Calculated properties

[r2SCAN on r2SCAN+rVV10 geometries] GeO2 in non-crystalline form, one H2 molecule, at one cell's bottleneck, in a ring of 9 Ge and 9 O atoms, centred 2.29 Å from the nearest atom of the undisturbed glass, closest contact H to O 2.42 Å (remark: not checked against measurements; a learned potential made the glass; the top is approximate, as no saddle converged): barrier to permeation (highest point of the easiest path through the glass, relative to the free gas) = 0.30 eV, barrier to diffusion (highest point of the easiest path through the glass, relative to the lowest site) = 0.35 eV
[BEEF-vdW on rev-vdW-DF2 geometries] bare Ir(111), ordered monolayer of the carboxylic acid C5H10O2 (R-COOH → RCOO* + ½ H2, R = butyl), 5.24 molecules per nm², 1 per cell (remark: not checked against measurements; a thicker slab probably binds a little more strongly): reaction energy per molecule (from the uncoated surface and the gas, negative if favourable) = -0.63 eV
[all-electron r2SCAN ΔSCF on r2SCAN+rVV10 geometries] gaseous gallium trifluoride (GaF3), F atom (bonded to Ga; one of 3 alike), isolated molecule (remark: its lab check passed, but lacked some of these elements): core-level F 1s binding-energy shift (relative to F bonded to H in gaseous HF) = -1.52 eV
[HSE06 ΔSCF on r2SCAN+rVV10 geometries] fluorinated monoclinic HfO2(-111) surface (18.3 F/nm²), F atom (bonded to Si, and to Hf of the surface) of intact adsorbed SiF4, θ = 0.76 nm⁻² (remark: its lab check passed, but had no case like this; the surface is metastable, as it has a lower form): core-level F 1s binding energy (from the vacuum level of the adsorbate-free surface, calibrated to one measured line) = 694.37 eV
[PBEsol] α-cristobalite SiO2(101) slab bearing 4.9 single silanols (≡Si-OH) per square nanometer of surface, band of the bend of OH bonded to Si (mixed with the Si-O stretch of OH bonded to Si; motion of the slab's own bonds; the lower in wavenumber of 2 such; one mode per cell) at the reacting site before the step O-SiMe3* + BCl3 → O-BCl2* + SiMe3Cl (earlier: SiMe3(NMe2) binds at O-H and loses NMe2 as HNMe2), 1.6 nm² supercell (remark: not checked against measurements; rough, from few k-points): infrared intensity (per cell, summed over both in-plane directions) = 170 km/mol
[HISS] O-deficient site (V_O) with added Se close to the a-SiO2/a-InGaZnO4 interface, at a depth of 0.8 Å in amorphous InGaZnO4 from interface 1 (remark: one site in one model; shallow levels aren't counted; includes a wider rearrangement of the stack; a more oxidized form may be more stable): stable charge with the Fermi level at the VBM of amorphous InGaZnO4 = 4 e, stable charge with the Fermi level at the CBM of amorphous InGaZnO4 = 0.00 e
[RPBE//rev-vdW-DF2] dissociation of adsorbed SiI2CH2CHCH2 into adsorbed SiICH2CHCH2 and I on the Co/Si-terminated CoSi2(110) surface: activation barrier from the adsorbed reactant = 0.07 eV
[r2SCAN+rVV10] polar orthorhombic Hf0.5Zr0.5O2 (space group Pca2_1) with 3.12% of the cations replaced by Si and 3.12% by Ce, fully relaxed, single Hf15Zr15SiCeO64 SQS (remark: not checked against measurements): lattice constant a = 5.251 Å, lattice constant b = 5.036 Å, lattice constant c = 5.074 Å
[rev-vdW-DF2] clean α-Al2O3(1-102) surface, ordered monolayer of the alcohol C12H26O (R-OH → RO* + H*, R = dodecyl, H* on a surface anion), surface density 4.11 molecules per nm², 1 in each cell (remark: this kind of calculation missed its lab check; such changes were mostly too negative): change in work function on coating (the step in the vacuum level, with no band bending) = -0.51 eV
[PBEsol] Cl segregant at the Σ11 (113)[1-10] STGB in fcc Au, solute concentration at the boundary of 1 atom/0.71 nm² (remark: only its sign in r2SCAN was checked against measurements): Rice-Wang change in the work of separation per solute atom (negative if embrittling) (solute left where the cleavage finds it) = -1.86 eV
[r2SCAN with half a core hole] a-InGaZnO4 (low density, 5.24 g/cc), O atom (of a hydroxyl; neighbours Zn at 2.03 Å (which has 4 O), Zn at 2.08 Å (4 O), Zn at 2.10 Å (4 O); H at 0.966 Å; 0.97 Å from the defect) at interstitial H (charge +1; as a hydroxyl; nearest metals Zn at 2.7 Å, Zn at 2.7 Å, Zn at 2.7 Å, Zn at 3.5 Å and In at 3.8 Å), 1 eV broadening, energies calibrated against the measured ZnO peak (remark: such values missed their lab check; a learned potential made the glass): onset of the O K-edge absorption (where the cross-section reaches 0.25 Mb) = 534.07 eV, centroid of the O K-edge absorption (over 528 to 548 eV) = 540.11 eV, peak energy of the O K-edge absorption (1st of 2 peaks) = 536.9 eV, peak energy of the O K-edge absorption (2nd of 2 peaks) = 541.7 eV
[LAK on r2SCAN geometries] amorphous In-Zn oxide (In:Zn = 5:1), O atom (bonded to 3 In and 1 Zn; 2.65 Å from the defect) at an O vacancy (charge +2; the missing O was bonded to 3 In and 1 Zn; nearest metals In at 2.2 Å, In at 2.3 Å, Zn at 2.7 Å, In at 2.7 Å and In at 3.4 Å) (remark: such values missed their lab check; a learned potential made the glass): quadrupole coupling C_Q of ¹⁷O = 1.93 MHz
[DD-PBE0 on HSE06 geometries] monoclinic ZrO2 in P21/c, F on O's site next to N on O's site, charge -1, spin 1/2, on the O site with 4 Zr at a mean 2.21 Å and the O site with 3 Zr at a mean 2.09 Å, about C1 symmetry, nucleus: O with 4 Zr at 2.14 to 2.27 Å, 3.87 Å from the atom with the most spin: isotropic ¹⁷O hyperfine coupling a = -0.75 MHz, axial ¹⁷O hyperfine coupling b (A∥ = a + 2b) = -3.38 MHz, quadrupole coupling eQVzz/h of ¹⁷O = -0.69 MHz, net spin on the atom (in its Voronoi cell) = 0.036 electrons
[HISS] an O vacancy holding two H in amorphous Ga-Zn oxide (Ga:Zn = 1:5), mean over sites (remark: a learned potential made the glass; not checked against measurements): lowest single-hop barrier (charge 0, H moves among the metals) = 0.88 eV, lowest single-hop barrier (charge 0, from two H on metals to one H on metal and a hydroxyl) = 2.02 eV, lowest single-hop barrier (charge 0, from two H on metals to H2) = 2.42 eV
[r2SCAN on r2SCAN+rVV10 geometries] a-Si:H with 10 at.% H (H12Si108 model), reaction Si-H + CH3OH → Si-OCH3 + H2 of one molecule with one Si-H bond, lowest of all such bonds tested (remark: barely checked against measurements; a learned potential made the glass; some cells of the glass have a lower form; probably about 0.2 eV too low, to judge by coupled cluster on molecules): transition-state energy (relative to the free gas and the empty glass) = 1.56 eV
[rev-vdW-DF2] ruthenium(0001) carrying a quarter monolayer of oxygen in hcp hollows, (2×2), band of the Ru-C stretch of CH bonded to two C and Ru (mixed with the skeletal bend at CH bonded to two C and Ru; one mode per cell) at the reacting site after the step RuCp2 → Ru(C5H5)* + C5H5*, 1.0 nm² supercell (remark: another conformer than in r2SCAN+rVV10; the product may have lower forms): mean length of the stretching bonds = 2.197 Å